{"formula": "a-InGaZnO4 obtained at a quenching rate of 270 K ps⁻¹", "case": "Zn atom (bonded to 4 O at 1.92 to 2.15 Å), quenched sample no. 1, free of defects", "xc": "LAK on r2SCAN geometries", "remark": "such values missed their lab check; a learned potential made the glass", "⁶⁷Zn C_Q [MHz]": 28.0}